Formula  Symmetry  Theory  Formation energy [eV/atom]  experiment
Ag2InAlTe4  I-4  r²SCAN  -0.41  -
Au1 S2 V1  P-6m2, #187  GGA-PBE  -0.72  -
A15 V3Pt  -  GGA-PBE  -0.43  -
Ge4 La3 Rh4  Immm, #71  r²SCAN  -1.00  -
TaOF2  C2/m  HSE06+D3  -2.78  -
ZrNF (zirconium nitride fluoride)  P21/c, #14  HSE06+D3  -2.73  -
Ba1 Be3 H1 O4  Pmn21, #31  r²SCAN  -2.59  -
Ni2OsIr2  C2/m  r²SCAN  0.04  -
WZ indium monophosphide  -  r²SCAN  -0.37  InP (F-43m): formation enthalpy = -88.7 kJ/mol (298 K)
CuAlS2  Cm  HSE06+D3  -0.91  -
Hf2 S6 Tl1 Zr1  Cm, #8  r²SCAN  -1.65  -
B1 Rh3 Zr1  Pm-3m, #221  r²SCAN+rVV10  -0.79  -